DFT results

compound; symmetry; theory; remark; energy of mixing ΔE_mix (reference states: Ta2Nb2Mn and Ta2Nb2Fe, both in space group I4/mmm) [meV atom⁻¹]
Ta4Nb4MnFe; Cmmm; HISS; doubtful: the cells may be in different spin or electronic states, so their differences needn't come from the stated change; 53.59